Computed values

According to revTPSS, tetragonal WReO6 (space group #123) has a density of states at the Fermi level of 0.165 states/eV per atom. At the DFT-PBE level, hexagonal NbMoS2Se2 (space group #187) (under 6 GPa pressure) shows a density of states at the Fermi level of 0.533 states/eV per atom.